Simulation summary

Compound, Symmetry, Case, Functional, Calculated Eg [eV]
KHBr2, R-3m, -, r2SCAN, 5.2
RbRhTe2, R-3m, on the lattice of KRhTe2, GW (G0W0@HSE06), 1.7
MgAl2TiO6, "R3, rhombohedral", "-3.6% strain along [0001], no Poisson relaxation", evGW0@PBEsol, 6.5
Ti2S4Br3Cl, "P1, triclinic", lattice parameters set to Hf2S4Br3Cl values, HSE06+D3(BJ), 1.8